Calculated properties

the step Rh(CH2CHCH2)(CO)2* + O* → Rh(CH2CHCH)(CO)2* + OH* on Rh(111) with a preadsorbed O coverage of 7.9 nm⁻² (periodic surface cell of 1.01 square nanometres) was studied in harmonic transition-state theory on RPBE//rev-vdW-DF2 (remark: the layer rearranges into a higher form than its reference, and a lower one may exist; the search may have missed a lower arrangement of the layer; may be too fast, as any rise to the separated fragments isn't counted), where its log10(kf/s⁻¹) at 200 °C, per site at unit coverages equals -3.9, its log10(kf/s⁻¹) at 300 °C, per site at unit coverages equals -0.9 and its log10(kf/s⁻¹) at 400 °C, per site at unit coverages equals 1.2.
Within harmonic transition-state theory on rev-vdW-DF2, MoCl5(a) → MoCl4(a) + Cl(a) on Si-terminated t-MoSi2(112) predosed to a coverage of 5.6 I atoms/nm² (periodic surface cell of 1.24 square nanometres) (remark: this method missed its lab check on clean surfaces' barriers; the surface itself rearranges; the layer rearranges into a higher form than its reference, and a lower one may exist; the search may have missed a lower arrangement of the layer) is found to have a decadic logarithm of the forward rate coefficient in s⁻¹ at 200 °C of 9.2, a decadic logarithm of the forward rate coefficient in s⁻¹ at 300 °C of 9.9, a decadic logarithm of the forward rate coefficient in s⁻¹ at 400 °C of 10.3 and a log10 of the site-normalized backward rate constant in s⁻¹ at unit coverages, 300 °C of 10.6.
Within harmonic transition-state theory on optB88-vdW//rev-vdW-DF2, the elementary step Al(C2H5)F2* + * → AlF2* + C2H5* on Al-terminated Ni2Al3(10-11) (remark: the same calculation in rev-vdW-DF2 missed its lab check on barriers) is found to have a decadic logarithm of the forward rate coefficient in s⁻¹ at 200 °C of 6.5, a decadic logarithm of the forward rate coefficient in s⁻¹ at 300 °C of 7.5, a decadic logarithm of the forward rate coefficient in s⁻¹ at 400 °C of 8.2, a log10 of the site-normalized backward rate constant in s⁻¹ at unit coverages, 300 °C of 9.5 and a log₁₀ of the surface reaction probability per collision from the gas phase at 300 °C of 0.0.
the reaction Hf(CH3O)(MeCp)2(CH3)* → Hf(CH3O)(MeCp)2(CH2)* + H* on Si-terminated HfSi(210) (axes b < c < a) was studied in harmonic transition-state theory on r2SCAN+rVV10//rev-vdW-DF2 (remark: the same calculation in rev-vdW-DF2 missed its lab check on barriers), where its decadic logarithm of the forward rate coefficient in s⁻¹ at 200 °C equals -0.1, its decadic logarithm of the forward rate coefficient in s⁻¹ at 300 °C equals 2.2, its decadic logarithm of the forward rate coefficient in s⁻¹ at 400 °C equals 3.9, its log10 of the site-normalized backward rate constant in s⁻¹ at unit coverages, 300 °C equals -2.4 and its log₁₀ of the surface reaction probability per collision from the gas phase at 300 °C equals -1.6.
the reaction Co(iPr-amd)2* → Co(iPr-amd)* + iPr-amd* on Si-terminated CoSi2(111) precovered with 4.0 I per nm² (1.49 nm² cell, iPr-amd: N,N'-diisopropylacetamidinate) was studied in harmonic transition-state theory on optB88-vdW//rev-vdW-DF2 (remark: the same calculation in rev-vdW-DF2 missed its lab check on clean surfaces' barriers; a lower path may have been missed; may be too fast, as any rise to the separated fragments isn't counted), where its decadic logarithm of the forward rate coefficient in s⁻¹ at 200 °C equals -6.6, its decadic logarithm of the forward rate coefficient in s⁻¹ at 300 °C equals -3.6 and its decadic logarithm of the forward rate coefficient in s⁻¹ at 400 °C equals -1.5.
Within harmonic transition-state theory on RPBE//rev-vdW-DF2, Cl loss from SiHCl3* to give SiHCl2* and Cl* on the Si-terminated (10-12) facet of TaSi2 already carrying 11.8 Si adatoms per nm² (periodic surface cell of 1.53 square nanometres) (remark: the reactant is unbound in this method, so this means little) is found to have a decadic logarithm of the forward rate coefficient in s⁻¹ at 200 °C of 1.7, a decadic logarithm of the forward rate coefficient in s⁻¹ at 300 °C of 3.6 and a decadic logarithm of the forward rate coefficient in s⁻¹ at 400 °C of 4.8.
CH3CH2OH* decomposition to CH3CHOH* and H* on the (111) face of iridium carrying 3.1 acetylacetonate groups per square nanometer (1.61 nm² cell, acac: acetylacetonate) was studied in harmonic transition-state theory on optB88-vdW//rev-vdW-DF2 (remark: the same calculation in rev-vdW-DF2 missed its lab check on clean surfaces' barriers; the layer has a lower arrangement that the search missed; the search may have missed a lower arrangement of the layer), where its decadic logarithm of the forward rate coefficient in s⁻¹ at 200 °C equals 3.9, its decadic logarithm of the forward rate coefficient in s⁻¹ at 300 °C equals 5.5, its decadic logarithm of the forward rate coefficient in s⁻¹ at 400 °C equals 6.7 and its log10 of the probability of reaction per impinging gas molecule at 300 °C, provided the layer does not block it equals -8.9.
Within harmonic transition-state theory on r2SCAN+rVV10//rev-vdW-DF2, the reaction Hf(NH3)CpCl* → HfCpCl* + NH3* on Hf/N-terminated HfN(100) (remark: the same calculation in rev-vdW-DF2 missed its lab check on barriers) is found to have a decadic logarithm of the forward rate coefficient in s⁻¹ at 200 °C of 11.2, a decadic logarithm of the forward rate coefficient in s⁻¹ at 300 °C of 11.5, a decadic logarithm of the forward rate coefficient in s⁻¹ at 400 °C of 11.7 and a log10 of the site-normalized backward rate constant in s⁻¹ at unit coverages, 300 °C of 4.3.
Si3H8* → SiH3SiH2* + SiH3* on silicon-terminated tetragonal WSi2(112) with 14.5 preadsorbed Si atoms/nm² (periodic surface cell of 1.24 square nanometres) was studied in harmonic transition-state theory on optB88-vdW//rev-vdW-DF2 (remark: the same calculation in rev-vdW-DF2 missed its lab check on clean surfaces' barriers; the surface itself rearranges; the layer rearranges into a lower form than its reference; an adsorbed state may be short-lived; the search may have missed a lower arrangement of the layer), where its decadic logarithm of the forward rate coefficient in s⁻¹ at 200 °C equals -0.3, its decadic logarithm of the forward rate coefficient in s⁻¹ at 300 °C equals 1.8 and its decadic logarithm of the forward rate coefficient in s⁻¹ at 400 °C equals 3.2.
the reaction SiHCl3* → SiHCl2* + Cl* on Si-terminated NbSi2(10-12) precovered with 9.1 Cl per nm² (periodic surface cell of 1.53 square nanometres) was studied in harmonic transition-state theory on RPBE//rev-vdW-DF2 (remark: the surface itself rearranges; the layer rearranges into a lower form than its reference; an adsorbed state may be short-lived; the layer has a lower arrangement that the search missed; counts from the reactant's rearranged layer; the top may be too high, as its layer is in a higher form than the reactant's; the search may have missed a lower arrangement of the layer; may include a further rebuilding of the surface; the reactant is unbound in this method, so this means little), where its decadic logarithm of the forward rate coefficient in s⁻¹ at 200 °C equals -24.2, its decadic logarithm of the forward rate coefficient in s⁻¹ at 300 °C equals -18.0 and its decadic logarithm of the forward rate coefficient in s⁻¹ at 400 °C equals -13.6.
Within harmonic transition-state theory on RPBE//rev-vdW-DF2, the reaction Ni(CH3CH(CH3)NC(CH3)NC(CH3)CH3)(iPr-amd)* → Ni(iPr-amd)* + CH3CH(CH3)NC(CH3)NC(CH3)CH3* on Al-terminated NiAl(100) (iPr-amd: N,N'-diisopropylacetamidinate) (remark: only an estimate, as no saddle converged) is found to have a decadic logarithm of the forward rate coefficient in s⁻¹ at 200 °C of 6.9, a decadic logarithm of the forward rate coefficient in s⁻¹ at 300 °C of 8.0, a decadic logarithm of the forward rate coefficient in s⁻¹ at 400 °C of 8.7 and a log10 of the site-normalized backward rate constant in s⁻¹ at unit coverages, 300 °C of -7.4.
Within harmonic transition-state theory on optB88-vdW//rev-vdW-DF2, the elementary step SiH2I* → SiH2* + I* on the Si-terminated ZrSi2(021) surface, axes c < a < b (remark: the same calculation in rev-vdW-DF2 missed its lab check on barriers; a pose with a barely broken bond is lower) is found to have a decadic logarithm of the forward rate coefficient in s⁻¹ at 200 °C of 10.9, a decadic logarithm of the forward rate coefficient in s⁻¹ at 300 °C of 11.3 and a decadic logarithm of the forward rate coefficient in s⁻¹ at 400 °C of 11.6.
TaF5* dissociation to TaF4* + F* on the (110) face of Al-terminated Al3Ta carrying 5.0 C2H5 per nm² (periodic surface cell of 1.4 square nanometres) was studied in harmonic transition-state theory on rev-vdW-DF2 (remark: this method missed its lab check on clean surfaces' barriers; the layer rearranges into a higher form than its reference, and a lower one may exist; may be too fast, as any rise to the separated fragments isn't counted), where its decadic logarithm of the forward rate coefficient in s⁻¹ at 200 °C equals 10.8, its decadic logarithm of the forward rate coefficient in s⁻¹ at 300 °C equals 11.1, its decadic logarithm of the forward rate coefficient in s⁻¹ at 400 °C equals 11.3 and its log10 of the probability of reaction per impinging gas molecule at 300 °C, provided the layer does not block it equals -1.4.
the dissociation of adsorbed CH3CH(CH3)OH into adsorbed CH3CH(CH3)O and H on Mo(110) with 2.3 preadsorbed Cp ligands per nm² (periodic surface cell of 1.75 square nanometres) was studied in harmonic transition-state theory on rev-vdW-DF2 (remark: this method missed its lab check on clean surfaces' barriers; may be too fast, as any rise to the separated fragments isn't counted), where its decadic logarithm of the forward rate coefficient in s⁻¹ at 200 °C equals 12.1, its decadic logarithm of the forward rate coefficient in s⁻¹ at 300 °C equals 12.2 and its decadic logarithm of the forward rate coefficient in s⁻¹ at 400 °C equals 12.3.
Within harmonic transition-state theory on rev-vdW-DF2, the decomposition of Co(CH2CHCH2)(CO)3* to Co(CO)3* + CH2CHCH2* on N(CH3)2-covered Co/Si-terminated CoSi(100) at 2.6 N(CH3)2/nm² (periodic surface cell of 1.56 square nanometres) (remark: this method missed its lab check on clean surfaces' barriers; an adsorbed state may be short-lived; the path may rise further; only an estimate, as no saddle converged; may be too fast, as any rise to the separated fragments isn't counted; further bonds break past the saddle) is found to have a decadic logarithm of the forward rate coefficient in s⁻¹ at 200 °C of 8.0, a decadic logarithm of the forward rate coefficient in s⁻¹ at 300 °C of 9.0 and a decadic logarithm of the forward rate coefficient in s⁻¹ at 400 °C of 9.7.
Within harmonic transition-state theory on r2SCAN+rVV10//rev-vdW-DF2, the reaction Zr(CH3)CpCl2* + H* → ZrCpCl2* + CH4* on Al-terminated D023-ZrAl3(110) (remark: the same calculation in rev-vdW-DF2 missed its lab check on barriers) is found to have a log10(kf/s⁻¹) at 200 °C, per site at unit coverages of 3.1, a log10(kf/s⁻¹) at 300 °C, per site at unit coverages of 4.8, a log10(kf/s⁻¹) at 400 °C, per site at unit coverages of 6.1 and a log10 of the site-normalized backward rate constant in s⁻¹ at unit coverages, 300 °C of -2.6.
the surface reaction HCOOH* → HCO* + OH* on Ru(10-15) precovered with 1.8 (EtCp)/nm² (periodic surface cell of 1.69 square nanometres) was studied in harmonic transition-state theory on optB88-vdW//rev-vdW-DF2 (remark: the same calculation in rev-vdW-DF2 missed its lab check on clean surfaces' barriers; an adsorbed state may be short-lived), where its decadic logarithm of the forward rate coefficient in s⁻¹ at 200 °C equals 8.7, its decadic logarithm of the forward rate coefficient in s⁻¹ at 300 °C equals 9.5 and its decadic logarithm of the forward rate coefficient in s⁻¹ at 400 °C equals 10.0.
Within harmonic transition-state theory on rev-vdW-DF2, Br loss from SiBr4* to give SiBr3* and Br* on the Si-terminated (110) facet of Mo3Si already carrying 11.8 Si adatoms per nm² (periodic surface cell of 1.35 square nanometres) (remark: this method missed its lab check on clean surfaces' barriers; the saddle is mainly another motion than the bond's breaking) is found to have a decadic logarithm of the forward rate coefficient in s⁻¹ at 200 °C of 8.5, a decadic logarithm of the forward rate coefficient in s⁻¹ at 300 °C of 9.2, a decadic logarithm of the forward rate coefficient in s⁻¹ at 400 °C of 9.7 and a log₁₀ of the surface reaction probability per collision from the gas phase at 300 °C of -2.7.
Within harmonic transition-state theory on r2SCAN+rVV10//rev-vdW-DF2, the reaction Cu(cyclo[CH2CH2CHCHCH2CHCHCH])(hfac)* → Cu(hfac)* + cyclo[CH2CH2CHCHCH2CHCHCH]* on Al/Cu-terminated η2-CuAl(001) (axes b < c < a) (hfac: hexafluoroacetylacetonate) (remark: the same calculation in rev-vdW-DF2 missed its lab check on barriers; close to its periodic image, so may depend on the cell's size; no saddle, and the path may rise further) is found to have a decadic logarithm of the forward rate coefficient in s⁻¹ at 200 °C of 9.8, a decadic logarithm of the forward rate coefficient in s⁻¹ at 300 °C of 10.3 and a decadic logarithm of the forward rate coefficient in s⁻¹ at 400 °C of 10.6.
the reaction CH2NH2* → CH2* + NH2* on Ni/Si-terminated NiSi(010) (axes b < a < c) was studied in harmonic transition-state theory on optB88-vdW//rev-vdW-DF2 (remark: the same calculation in rev-vdW-DF2 missed its lab check on barriers), where its decadic logarithm of the forward rate coefficient in s⁻¹ at 200 °C equals 3.1, its decadic logarithm of the forward rate coefficient in s⁻¹ at 300 °C equals 5.1, its decadic logarithm of the forward rate coefficient in s⁻¹ at 400 °C equals 6.5 and its log10 of the site-normalized backward rate constant in s⁻¹ at unit coverages, 300 °C equals -0.3.
the reaction Ti(N(CH3)2)2Cl2* → Ti(N(CH3)2)Cl2* + N(CH3)2* on Al-terminated γ-TiAl(110) precovered with 7.3 Cl per nm² (periodic surface cell of 1.37 square nanometres) was studied in harmonic transition-state theory on rev-vdW-DF2 (remark: this method missed its lab check on clean surfaces' barriers; the surface itself rearranges; the layer rearranges into a lower form than its reference; the layer has a lower arrangement that the search missed; counts from the reactant's rearranged layer; the top may be too high, as its layer is in a higher form than the reactant's; the search may have missed a lower arrangement of the layer; may include a further rebuilding of the surface; the layer is metastable; may be too fast, as any rise to the separated fragments isn't counted), where its decadic logarithm of the forward rate coefficient in s⁻¹ at 200 °C equals 0.6, its decadic logarithm of the forward rate coefficient in s⁻¹ at 300 °C equals 2.1 and its decadic logarithm of the forward rate coefficient in s⁻¹ at 400 °C equals 3.2.
Within harmonic transition-state theory on r2SCAN+rVV10//rev-vdW-DF2, the reaction Al(acac)Cl2* → AlCl2* + acac* on Al/Cu-terminated θ-CuAl2(101) (acac: acetylacetonate) (remark: the same calculation in rev-vdW-DF2 missed its lab check on barriers; DFT didn't follow the whole path) is found to have a decadic logarithm of the forward rate coefficient in s⁻¹ at 200 °C of 11.0, a decadic logarithm of the forward rate coefficient in s⁻¹ at 300 °C of 11.7, a decadic logarithm of the forward rate coefficient in s⁻¹ at 400 °C of 12.2, a log10 of the site-normalized backward rate constant in s⁻¹ at unit coverages, 300 °C of 12.5 and a log₁₀ of the surface reaction probability per collision from the gas phase at 300 °C of 0.0.
Within harmonic transition-state theory on RPBE//rev-vdW-DF2, the reaction SiH2Cl2* → SiH2Cl* + Cl* on Si-terminated MnP-type RhSi(011) (axes b < a < c) precovered with 4.4 CH2CHCH2 per nm² (periodic surface cell of 1.58 square nanometres) (remark: the barrier may be too high, as the path starts above the reactants' lowest state; the layer rearranges into a higher form than its reference, and a lower one may exist; the reactant is unbound in this method, so this means little) is found to have a decadic logarithm of the forward rate coefficient in s⁻¹ at 200 °C of -28.4, a decadic logarithm of the forward rate coefficient in s⁻¹ at 300 °C of -21.5 and a decadic logarithm of the forward rate coefficient in s⁻¹ at 400 °C of -16.6.
Within harmonic transition-state theory on r2SCAN+rVV10//rev-vdW-DF2, the reaction Ni(CH2CHCH2)(Cp)* → Ni(CH2CCH2)(Cp)* + H* on Ni-terminated δ-Ni2Si(100) (axes b < a < c) (remark: the same calculation in rev-vdW-DF2 missed its lab check on barriers; an adsorbate's ring lies on the surface, and has nearly left its metal; the barrier may be too low, as DFT didn't follow the whole path; DFT didn't follow the whole path) is found to have a decadic logarithm of the forward rate coefficient in s⁻¹ at 200 °C of -1.2, a decadic logarithm of the forward rate coefficient in s⁻¹ at 300 °C of 1.3, a decadic logarithm of the forward rate coefficient in s⁻¹ at 400 °C of 3.1 and a log10 of the site-normalized backward rate constant in s⁻¹ at unit coverages, 300 °C of 3.5.
Within harmonic transition-state theory on optB88-vdW//rev-vdW-DF2, the reaction AlH3(N(CH3)3)* → AlH2(N(CH3)3)* + H* on Al/Rh-terminated RhAl(110) precovered with 11.9 F per nm² (periodic surface cell of 1.01 square nanometres) (remark: the same calculation in rev-vdW-DF2 missed its lab check on clean surfaces' barriers; the surface itself rearranges; the layer rearranges into a lower form than its reference; an adsorbed state may be short-lived; it may split as it lands; the layer has a lower arrangement that the search missed; the saddle has no imaginary mode on a rigid slab; counts from the reactant's rearranged layer; may include a further rebuilding of the surface; the saddle is mainly another motion than the bond's breaking; may be too fast, as any rise to the separated fragments isn't counted) is found to have a decadic logarithm of the forward rate coefficient in s⁻¹ at 200 °C of 9.5, a decadic logarithm of the forward rate coefficient in s⁻¹ at 300 °C of 10.0 and a decadic logarithm of the forward rate coefficient in s⁻¹ at 400 °C of 10.4.
Within harmonic transition-state theory on rev-vdW-DF2, Al(CH3)2* dissociation to Al(CH3)* and CH3* on Al–Co-terminated CoAl(110) with an adlayer of 14.3 Al atoms nm⁻² (periodic surface cell of 0.91 square nanometres) (remark: this method missed its lab check on clean surfaces' barriers; an adsorbed state may be short-lived; no saddle, as the path falls straight to the products) is found to have a decadic logarithm of the forward rate coefficient in s⁻¹ at 200 °C of 12.4, a decadic logarithm of the forward rate coefficient in s⁻¹ at 300 °C of 12.4 and a decadic logarithm of the forward rate coefficient in s⁻¹ at 400 °C of 12.3.
decomposition of adsorbed SiF2(CH3)2 to adsorbed SiF2CH3 and adsorbed CH3 on the Pt(111) surface was studied in harmonic transition-state theory on r2SCAN+rVV10//rev-vdW-DF2 (remark: the same calculation in rev-vdW-DF2 missed its lab check on barriers), where its decadic logarithm of the forward rate coefficient in s⁻¹ at 200 °C equals 1.0, its decadic logarithm of the forward rate coefficient in s⁻¹ at 300 °C equals 2.8, its decadic logarithm of the forward rate coefficient in s⁻¹ at 400 °C equals 4.0, its log10 of the site-normalized backward rate constant in s⁻¹ at unit coverages, 300 °C equals -6.5 and its log₁₀ of the surface reaction probability per collision from the gas phase at 300 °C equals -8.4.
the reaction Ru(C6H6)(chd)* → Ru(cyclo[CH2CHCHCHCHCH])(C6H6)* + H* on Al-terminated RuAl(100) precovered with 6.2 CH3 per nm² (1.61 nm² cell, chd: 1,3-cyclohexadiene) was studied in harmonic transition-state theory on RPBE//rev-vdW-DF2 (remark: may be too fast, as any rise to the separated fragments isn't counted; the reactant is unbound in this method, so this means little), where its decadic logarithm of the forward rate coefficient in s⁻¹ at 200 °C equals 3.5, its decadic logarithm of the forward rate coefficient in s⁻¹ at 300 °C equals 5.2 and its decadic logarithm of the forward rate coefficient in s⁻¹ at 400 °C equals 6.3.
SiCl2F* → SiClF* + Cl* on the Si/Ti-terminated C54-TiSi2(131) surface (lattice parameters a < b < c) was studied in harmonic transition-state theory on RPBE//rev-vdW-DF2, where its decadic logarithm of the forward rate coefficient in s⁻¹ at 200 °C equals 11.9, its decadic logarithm of the forward rate coefficient in s⁻¹ at 300 °C equals 12.0, its decadic logarithm of the forward rate coefficient in s⁻¹ at 400 °C equals 12.2 and its log10 of the site-normalized backward rate constant in s⁻¹ at unit coverages, 300 °C equals 4.9.
the reaction C2H4* → 2 CH2* on Si-terminated PtSi(011) (axes b < a < c) precovered with 15.8 Si per nm² (1.58 nm² cell) was studied in harmonic transition-state theory on r2SCAN+rVV10//rev-vdW-DF2 (remark: the same calculation in rev-vdW-DF2 missed its lab check on clean surfaces' barriers; the surface itself rearranges; the layer rearranges into a higher form than its reference, and a lower one may exist; the barrier may be too high, as the path starts above the reactants' lowest state; the search may have missed a lower arrangement of the layer), where its decadic logarithm of the forward rate coefficient in s⁻¹ at 200 °C equals -13.2, its decadic logarithm of the forward rate coefficient in s⁻¹ at 300 °C equals -8.5 and its decadic logarithm of the forward rate coefficient in s⁻¹ at 400 °C equals -5.1.
Within harmonic transition-state theory on rev-vdW-DF2, the reaction Mo((CH3)3CN)(N(CH3)2)2* → Mo((CH3)3CN)(N(CH3)2)* + N(CH3)2* on Si-terminated Mo5Si3(110) (remark: this method missed its lab check on barriers; the barrier may be too low, as DFT didn't follow the whole path) is found to have a decadic logarithm of the forward rate coefficient in s⁻¹ at 200 °C of 12.4, a decadic logarithm of the forward rate coefficient in s⁻¹ at 300 °C of 12.5 and a decadic logarithm of the forward rate coefficient in s⁻¹ at 400 °C of 12.6.